Computed values

## MgMoO4 (space group Cmcm), neutral vacancy on the Mo sublattice, 36-atom cell, from the pure elements
r²SCAN results
E_form: 12.31 eV

## Ta2NbWC4 (space group P4mm), (110)-oriented surface, 4.4 Å film
r2SCAN+SOC results
remark: doubtful: it includes the strain energy of another functional's geometry
surface energy σ: 1.59 J/m2

## Mg4RhPd2Au (space group R-3m), neutral antisite Au on the Rh sublattice, 32-atom cell
r2SCAN+SOC results
density of states within about 0.4 eV of the Fermi energy: 0.348 states/eV per atom

## zircon-type LuVO4 (space group I4_1/amd), Ir at the vanadium position, 1 in 6
HSE results
remark: doubtful: it includes the strain energy of another functional's geometry
energy of substitution: 9.17 eV

## SrMnSb2 (space group P4/nmm)
mBEEF results
remark: not the ground state
magnetic moment: 1.03 Bohr magnetons per atom

## K2BaMnV2O8 (space group P-3m1), neutral antisite Mn on the vanadium sublattice, 28-atom cell
GGA-PBEsol results
total spin magnetic moment of the cell: 12 μB
highest spin magnetic moment among all atomic sites: 4.127 μB

## K2VBr6 (space group C2/m)
HSE results
unit-cell parameter a: 12.57 angstrom
unit-cell parameter b: 7.557 angstrom
c lattice constant: 7.666 angstrom
ρ: 3.490 g cm⁻³
average nearest-neighbor distance: 2.683 angstrom
∠(a, c) of the conventional cell: 127.3 deg

## RbMgRhCl6 (space group P312), (11-20)-oriented surface, 12.5 Å film
HISS results
calculated band gap Eg: 3.42 eV

## La6AgIn5 (space group Cmmm)
r²SCAN results
formation energy: -0.58 eV/atom

## Ag2SiTe3 (space group Cmc2_1), (010)-oriented surface, 3.8 Å film
mTASK results
calculated minimum direct band gap: 2.013 eV

## TaH2 (space group Fm-3m), (111) surface, 10.4 Å film
LDA results
surface energy σ: 1.42 J/m2

## LaRuSi2 (space group P2_1/m), (010)-oriented surface, 4.1 Å film
rev-vdW-DF2 results
remark: doubtful
density of states within about 0.2 eV of the Fermi energy: 0.608 states/eV per atom

## LaCO (space group C2/m), As at the C position, 1 in 8
GGA-PBEsol results
energy of substitution: 1.90 eV

## Cr3Ni (space group Pm-3n), Zn at the Ni position, 1 in 8
GGA-PBEsol results
density of states within about 0.4 eV of the Fermi energy: 1.305 states/eV per atom

## Ru4Pt (space group P6_3/mmc)
HSE results
elastic stiffness coefficient c33: 603.6 GPa
elastic stiffness coefficient c44: 119.8 GPa
Poisson's ratio from the Hill-averaged bulk and shear moduli: 0.304

## Ra2Sn (space group Fm-3m), (111) surface, 9.8 Å film
HSE results
E_vac − E_VBM: 2.23 eV

## Nb2CuSi2 (space group Immm), (010)-oriented surface, 12.9 Å film
HSE03 results
remark: doubtful: it includes the strain energy of another functional's geometry
surface energy σ: 2.22 J/m2

## Cu2ZnSiSe3Te (space group Cm), neutral antisite Cu on the Te sublattice, 32-atom cell, from the pure elements
HSE results
remark: doubtful: it includes the strain energy of another functional's geometry
E_form: 2.86 eV

## Ni5GeSi (space group P4/mmm), Sn at the Ge position, 1 in 4
r²SCAN results
energy of substitution: 0.47 eV

## ZnGa2S4 (space group P-42m), P at the S position, 1 in 16
LDA results
total spin magnetic moment of the cell: 1 μB
highest spin magnetic moment among all atomic sites: 0.666 μB

## Rb2TiF5 (space group Immm), (010)-oriented surface, 6.3 Å film
GGA-PBEsol results
surface energy σ: 0.43 J/m2

## Rb2Cu2STe (space group Amm2), neutral vacancy on the Rb sublattice (next to 4 Cu, 4 S and 1 Te), 36-atom cell
GGA-PBEsol results
total spin magnetic moment of the cell: 0.911 μB
highest spin magnetic moment among all atomic sites: 0.057 μB

## Ca2MgZnN (space group P4/mmm)
r²SCAN results
density of states within about 0.4 eV of the Fermi energy: 0.545 states/eV per atom

## LiC2HO2 (space group P-1), (010) surface, 9.4 Å film
LDA results
E_vac − E_VBM: 6.59 eV

## ordered K0.25Na0.75H (space group Pm-3m)
LDA results
atomic volume: 15.2 Å3/atom

## Pd6SnTe2 (space group P-62m)
SevenNet-l3i5 (machine-learned potential) results
Voigt–Reuss–Hill shear modulus: 19.32 GPa
Young's modulus E in the Hill approximation: 55.24 GPa
elastic stiffness coefficient c11: 184.5 GPa
elastic stiffness coefficient c12: 140.9 GPa
elastic stiffness coefficient c13: 117.8 GPa
elastic stiffness coefficient c33: 125.0 GPa

## Ba2Fe3CuGa10 (space group Cm)
PET-OMat-S (machine-learned potential) results
formation energy: -0.20 eV/atom

## Pd5AuAs (space group P4/mmm), neutral Pd vacancy (11-fold site), 28-atom cell, from the pure elements
PET-OMAD-S (machine-learned potential) results
E_form: 1.25 eV

## Zr5Ni2Pt (space group P-4m2)
EAM (force field) results
highest Γ-point phonon frequency of the simulation cell: 339.4 1/cm

## Ra2CuPoO6 (space group Fm-3m), Sb at the Po position, 1 in 4
r²SCAN results
remark: doubtful
energy of substitution: -1.70 eV

## NaZnP (space group P6_3/mmc), Al at the Zn position, 1 in 8
DD-RSH-CAM results
remark: doubtful: a missing or small moment may come from starting with too little spin, or none
calculated width of the largest electronic gap close to EF: 1.201 eV
total spin magnetic moment of the cell: 0.000 μB
highest spin magnetic moment among all atomic sites: 0.000 μB

## rhombohedral perovskite LaAlO3, Lu at the La position, 1 in 8
N12 results
calculated width of the largest electronic gap close to EF: 3.843 eV
calculated HOMO-LUMO energy gap ΔEHL: 3.843 eV
observed: undoped LaAlO3 (perovskite, R-3c): band gap 5.6 eV